Computed values

Task: estimate the HSE06 hybrid DFT result for Si(i) in beta-silicon nitride (charge -3, spin 1/2, about C3h symmetry, nucleus: N with 3 Si at 1.70 to 1.81 Å, 3.01 Å from the atom with the most spin, mean of 6 alike).
Answer: ¹⁴N Fermi contact hyperfine constant 4.09 MHz, b(¹⁴N) in A∥ = a + 2b 1.61 MHz, ¹⁴N nuclear quadrupole coupling constant -2.39 MHz, EFG asymmetry parameter η 0.15, spin density integrated over the atom's Voronoi cell 0.034 electrons and l = 0 projected spin population in the atom's PAW sphere 0.002 electrons